Computed values

[r²SCAN] YNi6Ga6 [Immm]: states at the Fermi level = 0.56 per eV per atom
[r2SCAN+rVV10] CsAuSe2 [Cmcm]: mean electron effective mass = 0.66 electron masses
[r2SCAN + spin-orbit coupling] Sr2ZnSbP [P2_1/m]: valence spin splitting = 0.00 meV, valence spin splitting coefficient α = 0.00 eV Å, conduction spin splitting = 0.00 meV, conduction spin splitting coefficient α = 0.00 eV Å
[HSE] MgFeTiO4 [P4_122]: computed least direct gap = 2.51 eV
[r²SCAN] Nb2Co3B2 [C2/m]: field gradient Vzz (Nb) = 5.16 ×10²¹ V/m², field gradient's asymmetry (Nb) = 0.45, quadrupole coupling size (Nb) = 39.9 MHz, highest NQR line (Nb) = 6.55 MHz, field gradient Vzz (B) = 0.28 ×10²¹ V/m², field gradient's asymmetry (B) = 0.27
[r2SCAN+rVV10] CsLiSeCl6 [P312]: hole mass (in the ab plane) = 13 m_e, hole mass (along c) = 16 m_e
[r²SCAN] Ag2Zn2Sn [P4/mbm]: states at the Fermi level per eV per atom of its element (Ag 4d) = 0.045, states at the Fermi level per eV per atom of its element (Zn 3d) = 0.005, states at the Fermi level per eV per atom of its element (Sn 5s) = 0.094, states at the Fermi level per eV per atom of its element (Sn 5p) = 0.41
[r²SCAN] La2Al3 [Cmce]: elastic constant (C11) = 83.1 GPa, elastic constant (C12) = 43.4 GPa, elastic constant (C13) = 34.8 GPa, elastic constant (C22) = 97.8 GPa, elastic constant (C23) = 43.0 GPa, elastic constant (C33) = 105 GPa
[r²SCAN] Fe4Ni3Si [Immm]: volume = 11.3 Å³ per atom
[r2SCAN+U+rVV10] C10H18MnN4O10 [C2/m] (remark: elastically unstable): elastic constant (C46) = -0.5 GPa
[r2SCAN+U] Ca2LaUO6 [Pc]: mean Bader charge (Ca) = 1.59 e, mean Bader charge (La) = 2.12 e, mean Bader charge (U) = 2.75 e, mean Bader charge (O) = -1.34 e
[r2SCAN+rVV10] Na2NbI6 [R-3]: energy above hull = 35 meV/atom, cohesive energy = 2.91 eV/atom, density = 4.55 g/cm³, formation energy with spin-orbit coupling = -0.926 eV/atom